Calculated properties

CuBiO₂ [Immm] / r2SCAN+rVV10 / total-energy difference E − E_Pma2: -180.9 meV/atom